Simulation summary

According to DFT-PBEsol, the band of the antisymmetric deformation of CH3 bonded to Ga (4 modes per cell) at the reacting site after the step Hf-O-H* + GaMe3 → Hf-O-GaMe2* + CH4 (earlier: HfCl4 binds at O-H and loses Cl as HCl, then H2O replaces the grafted group's Cl with OH, releasing HCl (three times)) on α-cristobalite SiO2(101) slab bearing 4.9 single silanols (≡Si-OH) per square nanometer of surface (lateral cell size 1.6 nm²) (remark: not checked against measurements; the product may have lower forms) has an IR intensity per cell with the field normal to the surface of 2.0 km/mol. According to rev-vdW-DF2, the band of the C-C stretch of CH3 bonded to C (mixed with the skeletal bend at SiH2 bonded to N and O; bend of OH bonded to Ga and In; the 3rd highest in wavenumber of 3 such; one mode per cell) at the reacting site before the step O-H* + O-SiH2(NHtBu)* → (O)2SiH2* + tBuNH2 (earlier: SiH2(NHtBu)2 binds at O-H and loses NHtBu as tBuNH2) on amorphous InGaZnO4 surface with 6.9 OH groups per nm² (lateral cell size 1.2 nm²) (remark: not checked against measurements; one small patch, and a learned potential made the glass) has an IR intensity per cell with the field normal to the surface of 14 km/mol. At the rev-vdW-DF2 level, the band of the bend of SiH bonded to three Si (2 modes per cell) at the reacting site after the step N-H* + Hf(NEtMe)4 → N-Hf(NEtMe)3* + HNEtMe on NH2/H-terminated Si(100)-(2×1) (one of each per dimer, all NH2 on the same side of the dimer row) (lateral cell size 1.2 nm²) (remark: not checked against measurements; the product may have lower forms) shows an IR intensity per cell with the field normal to the surface of 0.8 km/mol. At the rev-vdW-DF2 level, the band of the bend of CH bonded to two C and Ru (mixed with the bend of CH bonded to two C; the 3rd highest in wavenumber of 6 such; 2 modes per cell) at the reacting site before the step C5H5* + H* → CpH (earlier: CpH dissociates at a bond to H) on clean Ru(0001) (lateral cell size 1.0 nm²) (remark: not checked against measurements) shows an IR intensity per cell with the field normal to the surface of 0.3 km/mol. According to r²SCAN+rVV10, the band of the umbrella of CH3 bonded to N (mixed with the antisymmetric deformation of CH3 bonded to N; 2 modes per cell) at the reacting site after the step SiMe3(NMe2) → SiMe3* + NMe2* on pristine hexagonal La2O3(0001) (lateral cell size 1.2 nm²) (remark: not checked against measurements; the product may have lower forms) has an IR intensity per cell with the field normal to the surface of 0.6 km/mol. At the rev-vdW-DF2 level, the band of the O-H stretch of hydrogen-bonded OH bonded to Si (one mode per cell) at the reacting site after the step O-H* + HfCl4 → O-HfCl3* + HCl on (0001) face of beta-Si3N4 carrying 6.0 OH sites and 6.0 NH sites per nm² (lateral cell size 1.5 nm²) (remark: not checked against measurements; the product may have lower forms) shows an IR intensity per cell with the field normal to the surface of 2.1 km/mol.